Compound; Space group; System; Theory; Remark; Highest optical phonon frequency at Γ [1/cm]
trigonal Pb2GeSe2Te; P3m1; at the lattice parameters of Pb2SnSe2Te; MACE-MPA-0 (machine-learned potential); without LO-TO splitting; 169
tetragonal Sr2Ge3Al5; P-4m2; -; PET-MAD-S 1.6 (machine-learned potential); without LO-TO splitting; 325
TlPbI3; R-3; -; GGA-PBEsol; without LO-TO splitting; 96
tetragonal KNa2VO4; I-42m; -; PET-MAD-S 1.6 (machine-learned potential); without LO-TO splitting; 820